Simulation summary

optB86b-vdW on r2SCAN geometries predicts that bismuth incorporated on the aluminum sublattice in purple plague [Fm-3m] (rich limits set by the pure elements or spontaneous vacancies, ignoring other compounds) (remark: not checked against measurements) has a solution energy (Au-rich, Bi from bulk Bi) of 1.29 eV and a solution energy (Al-rich, Bi from bulk Bi) of 1.95 eV.
HSE06 on r2SCAN geometries gives an extra Mo atom in amorphous GeS2 (charge +4, Fermi level at mid-gap, mean over cells' lowest sites) (remark: not checked against measurements; a learned potential made the glass; the guest binds to a flaw of the glass in some cells) a solution energy (against a free Mo atom) of -0.85 eV.
PBEsol on r2SCAN geometries gives niobium incorporated on the molybdenum sublattice in trimolybdenum silicide [Pm-3n] (remark: not checked against measurements) a solution energy (against bulk Nb and bulk Mo) of -0.34 eV.
r2SCAN gives an extra Ir atom in hydrogenated amorphous silicon carbide (SiC:H) with 42% H (charge +1, Fermi level at mid-gap, mean over cells' lowest sites) (remark: not checked against measurements; the glass is a bond-switching model) a solution energy (against bulk Ir) of 1.65 eV and a solution energy (against a free Ir atom) of -5.46 eV.
DD-PBE0 on r2SCAN geometries predicts that Ag interstitial in a-Si₂N₂O (charge -1, Fermi level at mid-gap, mean over cells' lowest sites) (remark: not checked against measurements; a learned potential made the glass; the guest binds to a flaw of the glass in some cells) has a solution energy (against a free Ag atom) of 0.08 eV.
optB86b-vdW on r2SCAN geometries predicts that Mn on Ni's site in Ni3Si [Pm-3m] (rich limits set by the pure elements or spontaneous vacancies, ignoring other compounds) (remark: not checked against measurements) has a solution energy (Ni-rich, Mn from bulk Mn) of 0.44 eV and a solution energy (Si-rich, Mn from bulk Mn) of -0.16 eV.
PBEsol on r2SCAN geometries gives Si interstitial in a-TaB₂ (relaxed from the largest voids, mean over sites) (remark: not checked against measurements; a learned potential made the glass) a solution energy (against bulk Si) of 0.65 eV.
optB86b-vdW on r2SCAN geometries gives molybdenum incorporated on the silicon sublattice in titanium monosilicide [Pnma] (rich limits set by the pure elements or spontaneous vacancies, ignoring other compounds) (remark: not checked against measurements) a solution energy (Ti-rich, Mo from bulk Mo) of 1.29 eV and a solution energy (Si-rich, Mo from bulk Mo) of 2.83 eV.
r2SCAN gives an extra Pt atom in amorphous fluorosilicate glass (SiOF) with 7% F (charge +1, Fermi level at mid-gap, mean over cells' lowest sites) (remark: not checked against measurements; the glass is a bond-switching model) a solution energy (against bulk Pt) of 4.63 eV and a solution energy (against a free Pt atom) of -1.04 eV.
PBEsol on r2SCAN geometries gives interstitial iridium in tantalum nitride [P-62m] (remark: not checked against measurements; may not be converged with the cell's size) a solution energy (against bulk Ir) of 7.87 eV.
PBEsol on r2SCAN geometries predicts that iron incorporated on the tungsten sublattice in tungsten mononitride [Pm-3m] (rich limits set by the pure elements or spontaneous vacancies, ignoring other compounds) (remark: not checked against measurements) has a solution energy (W-rich, Fe from bulk Fe) of 1.76 eV and a solution energy (N-rich, Fe from bulk Fe) of 0.67 eV.
optB86b-vdW on r2SCAN geometries predicts that cadmium incorporated on the aluminum sublattice in intermetallic ScAl [Pm-3m] (rich limits set by the pure elements or spontaneous vacancies, ignoring other compounds) (remark: not checked against measurements) has a solution energy (Sc-rich, Cd from bulk Cd) of -0.61 eV and a solution energy (Al-rich, Cd from bulk Cd) of 0.34 eV.
HSE06 on r2SCAN geometries predicts that W interstitial in a-TiO₂ (charge +6, Fermi level at mid-gap, mean over cells' lowest sites) (remark: not checked against measurements; a learned potential made the glass) has a solution energy (against a free W atom) of -14.00 eV.
RPBE on rescaled r2SCAN geometries predicts that the bound O–vacancy pair, with the vacancy on the N site, in diniobium nitride [P-31m] (the lowest of the inequivalent N sites, O next to 6 Nb, including the vacancy's formation, O taken from H2O with release of H2, removed N referred to the pure element) (remark: not checked against measurements) has a solution energy (without zero-point energy) of 1.77 eV and a solution energy (with zero-point energy from r2SCAN) of 1.56 eV.
r2SCAN gives the bound Cl–vacancy pair, with the vacancy on the Nb site, in niobium diboride [P6/mmm] (Cl next to 10 B and 2 Nb, including the vacancy's formation, Cl taken from Cl2 gas, removed Nb referred to the pure element) (remark: not checked against measurements; the real crystal is probably full of vacancies, unlike this ideal one) a solution energy (without zero-point energy) of 7.58 eV and a solution energy (with zero-point energy) of 7.61 eV.
PBE0-D3(BJ) on r2SCAN+rVV10 geometries predicts that one Ne atom in a-SnO₂ (at one cell's lowest site, centred 2.35 Å from the nearest atom of the undisturbed glass, closest contact Ne to O 2.45 Å) (remark: not checked against measurements; a learned potential made the glass) has a solution energy (from the free gas, negative if bound) of 0.69 eV.
r2SCAN predicts that Au interstitial in a-SiO₂ (charge +1, Fermi level at mid-gap, mean over cells' lowest sites) (remark: not checked against measurements; a learned potential made the glass) has a solution energy (against bulk Au) of 3.04 eV and a solution energy (against a free Au atom) of -0.39 eV.
PBEsol on r2SCAN geometries gives an extra Re atom in amorphous W64B20N16 (relaxed from the largest voids, mean over sites) (remark: not checked against measurements; a learned potential made the glass) a solution energy (against bulk Re) of 0.65 eV.
PBEsol on r2SCAN geometries predicts that Si on N's site in Ta5N6 [P63/mcm] (remark: not checked against measurements) has a solution energy (against bulk Si and N2) of 4.46 eV.
r2SCAN+rVV10 on r2SCAN geometries predicts that an additional strontium atom in an amorphous SiBCN matrix containing 8% hydrogen (charge 0, mean over cells' lowest sites) (remark: not checked against measurements; the glass is a bond-switching model; the guest binds to a flaw of the glass in some cells; the glass settled further in some cells) has a solution energy (against bulk Sr) of -3.23 eV and a solution energy (against a free Sr atom) of -5.21 eV.
r2SCAN on r2SCAN+rVV10 geometries gives one CO molecule in amorphous As2Se3 (at one cell's lowest site, centred 2.88 Å from the nearest atom of the undisturbed glass, closest contact O to Se 3.19 Å) (remark: not checked against measurements; a learned potential made the glass) a solution energy (from the free gas, negative if bound) of 0.10 eV.
r2SCAN predicts that Na on Ti's site in Ti2N [P42/mnm] (remark: not checked against measurements) has a solution energy (against bulk Na and bulk Ti) of 3.72 eV.
r2SCAN predicts that tin incorporated on the palladium sublattice in palladium silicide [P-62m] (the lowest of the inequivalent sites, rich limits set by the pure elements or spontaneous vacancies, ignoring other compounds) (remark: not checked against measurements) has a solution energy (Pd-rich, Sn from bulk Sn) of 1.40 eV and a solution energy (Si-rich, Sn from bulk Sn) of 0.36 eV.
optB86b-vdW on r2SCAN geometries predicts that rhenium incorporated on the vanadium sublattice in vanadium aluminum carbide [P6₃/mmc] (remark: not checked against measurements) has a solution energy (against bulk Re and bulk V) of 0.94 eV.